Computed values

At the LC-ωPBE level, TaCsAs2O8 (space group C2/m) (+0.5% isotropic strain within the (010) plane) shows a computed electronic band gap of 10.8 eV.